First-principles data

With hybrid DFT (HSE06), we obtain for monoclinic RbAuSeS$_{2}$(100) surface (space group C2/c, no. 15) (12.1 Å film) (remark: doubtful: the cells may differ in a second way, such as a distortion that only some of them made, so their differences needn't come from the stated change) an electron affinity of 2.9 eV. Calculations on Br$_{S}$ (site 4 of 4) in orthorhombic Ta$_{2}$WMoS$_{8}$ (space group Imm2, no. 44) (1 in 16) with HSE06+D3(BJ) yield a substitution energy of 0.9 eV. With MACE-MPA-0 (machine-learned potential), we obtain for a neutral O interstitial in RbNaSe (space group P4/nmm) (24-atom cell, from the pure elements) a formation energy of -1.2 eV. With DFT (r2SCAN), we obtain for tetragonal Ba$_{3}$PtO$_{4}$ (space group I4/mmm, no. 139) a lattice constant a of 6.404 Å and a lattice constant c of 7.105 Å.